{"formula": "chalcopyrite copper aluminum sulfide", "sg": "I4̄2d, tetragonal", "case": "temperature: 300, mass of: Cu, mass: 27.0", "xc": "Boltzmann equation in the hybrid HSE06, with Cu's mass set to 27", "wave-like tunneling fraction of κ_L at 300 K from the HSE06 Boltzmann transport equation with one element's atomic mass altered [%]": 1.84, "Γ_4ph/Γ_total of heat-carrying modes (300 K, BTE, HSE06, modified mass for one element) [%]": 13.6, "Λ_50% of κ_L accumulation (300 K, BTE, HSE06, one element's mass changed) [nm]": 156.0, "κ_L along a at 300 K (HSE06 BTE, one element's mass changed) [W/(m·K)]": 10.80, "κ_L along b at 300 K (BTE, HSE06, one element's mass modified) [W/(m·K)]": 10.80, "lattice thermal conductivity along the c axis at 300 K (BTE, HSE06) with the atomic mass of one element altered [W/(m·K)]": 11.62}
{"formula": "Ca6 O8 Ti1", "sg": "Fm3̄m, cubic", "case": "temperature: 300, mass of: Ti, mass: 178.5", "xc": "Boltzmann equation in the hybrid HSE06, with Ti's mass set to 178.5", "wave-like tunneling fraction of κ_L at 300 K from the HSE06 Boltzmann transport equation with one element's atomic mass altered [%]": 7.30, "Γ_4ph/Γ_total of heat-carrying modes (300 K, BTE, HSE06, modified mass for one element) [%]": 5.1, "Λ_50% of κ_L accumulation (300 K, BTE, HSE06, one element's mass changed) [nm]": 47.9, "κ_L along a at 300 K (HSE06 BTE, one element's mass changed) [W/(m·K)]": 6.12, "κ_L along b at 300 K (BTE, HSE06, one element's mass modified) [W/(m·K)]": 6.12, "lattice thermal conductivity along the c axis at 300 K (BTE, HSE06) with the atomic mass of one element altered [W/(m·K)]": 6.12}
{"formula": "Ca1 Hg1 O2", "sg": "R3̄m, rhombohedral", "case": "temperature: 300, mass of: Ca, mass: 175.0", "xc": "Boltzmann equation in the hybrid HSE06, with Ca's mass set to 175", "wave-like tunneling fraction of κ_L at 300 K from the HSE06 Boltzmann transport equation with one element's atomic mass altered [%]": 0.68, "Γ_4ph/Γ_total of heat-carrying modes (300 K, BTE, HSE06, modified mass for one element) [%]": 9.1, "Λ_50% of κ_L accumulation (300 K, BTE, HSE06, one element's mass changed) [nm]": 77.5, "κ_L along a at 300 K (HSE06 BTE, one element's mass changed) [W/(m·K)]": 10.77, "κ_L along b at 300 K (BTE, HSE06, one element's mass modified) [W/(m·K)]": 10.77, "lattice thermal conductivity along the c axis at 300 K (BTE, HSE06) with the atomic mass of one element altered [W/(m·K)]": 22.62}
{"formula": "beryllium telluride", "sg": "F4̄3m, cubic", "case": "temperature: 300, mass of: Be, mass: 40.0", "xc": "Boltzmann equation in the hybrid HSE06, with Be's mass set to 40", "wave-like tunneling fraction of κ_L at 300 K from the HSE06 Boltzmann transport equation with one element's atomic mass altered [%]": 0.00, "Γ_4ph/Γ_total of heat-carrying modes (300 K, BTE, HSE06, modified mass for one element) [%]": 10.0, "Λ_50% of κ_L accumulation (300 K, BTE, HSE06, one element's mass changed) [nm]": 276.6, "κ_L along a at 300 K (HSE06 BTE, one element's mass changed) [W/(m·K)]": 56.18, "κ_L along b at 300 K (BTE, HSE06, one element's mass modified) [W/(m·K)]": 56.18, "lattice thermal conductivity along the c axis at 300 K (BTE, HSE06) with the atomic mass of one element altered [W/(m·K)]": 56.18}
{"formula": "S2 Tb2 Te1", "sg": "Pnma, orthorhombic", "case": "temperature: 300, mass of: S, mass: 127.6", "xc": "Boltzmann equation in the hybrid HSE06, with S's mass set to 127.6", "wave-like tunneling fraction of κ_L at 300 K from the HSE06 Boltzmann transport equation with one element's atomic mass altered [%]": 15.29, "Γ_4ph/Γ_total of heat-carrying modes (300 K, BTE, HSE06, modified mass for one element) [%]": 9.0, "Λ_50% of κ_L accumulation (300 K, BTE, HSE06, one element's mass changed) [nm]": 6.6, "κ_L along a at 300 K (HSE06 BTE, one element's mass changed) [W/(m·K)]": 1.16, "κ_L along b at 300 K (BTE, HSE06, one element's mass modified) [W/(m·K)]": 2.09, "lattice thermal conductivity along the c axis at 300 K (BTE, HSE06) with the atomic mass of one element altered [W/(m·K)]": 1.35}
{"formula": "CdCN2", "sg": "R-3m", "case": "temperature: 300, grain: 20, mass of: Cd, mass: 24.3", "xc": "Boltzmann equation in the hybrid HSE06, with Cd's mass set to 24.3", "wave-like tunneling fraction of κ_L at 300 K from the HSE06 Boltzmann transport equation with one element's atomic mass altered [%]": 4.55, "Γ_4ph/Γ_total of heat-carrying modes (300 K, BTE, HSE06, modified mass for one element) [%]": 28.7, "Λ_50% of κ_L accumulation (300 K, BTE, HSE06, one element's mass changed) [nm]": 10.2, "κ_L along a at 300 K (HSE06 BTE, one element's mass changed) [W/(m·K)]": 6.22, "κ_L along b at 300 K (BTE, HSE06, one element's mass modified) [W/(m·K)]": 6.22, "lattice thermal conductivity along the c axis at 300 K (BTE, HSE06) with the atomic mass of one element altered [W/(m·K)]": 10.23}
{"formula": "ordered Mg₀.₇₅Zn₀.₂₅S", "sg": "P4̄3m, cubic", "case": "temperature: 300, mass of: Mg, mass: 65.4", "xc": "Boltzmann equation in the hybrid HSE06, with Mg's mass set to 65.4", "wave-like tunneling fraction of κ_L at 300 K from the HSE06 Boltzmann transport equation with one element's atomic mass altered [%]": 1.39, "Γ_4ph/Γ_total of heat-carrying modes (300 K, BTE, HSE06, modified mass for one element) [%]": 14.4, "Λ_50% of κ_L accumulation (300 K, BTE, HSE06, one element's mass changed) [nm]": 243.4, "κ_L along a at 300 K (HSE06 BTE, one element's mass changed) [W/(m·K)]": 24.83, "κ_L along b at 300 K (BTE, HSE06, one element's mass modified) [W/(m·K)]": 24.83, "lattice thermal conductivity along the c axis at 300 K (BTE, HSE06) with the atomic mass of one element altered [W/(m·K)]": 24.83}
{"formula": "Si2ON2", "sg": "Cmc21", "case": "temperature: 300, mass of: O, mass: 64.0", "xc": "Boltzmann equation in the hybrid HSE06, with O's mass set to 64", "wave-like tunneling fraction of κ_L at 300 K from the HSE06 Boltzmann transport equation with one element's atomic mass altered [%]": 0.23, "Γ_4ph/Γ_total of heat-carrying modes (300 K, BTE, HSE06, modified mass for one element) [%]": 9.0, "Λ_50% of κ_L accumulation (300 K, BTE, HSE06, one element's mass changed) [nm]": 126.8, "κ_L along a at 300 K (HSE06 BTE, one element's mass changed) [W/(m·K)]": 61.32, "κ_L along b at 300 K (BTE, HSE06, one element's mass modified) [W/(m·K)]": 80.31, "lattice thermal conductivity along the c axis at 300 K (BTE, HSE06) with the atomic mass of one element altered [W/(m·K)]": 84.52}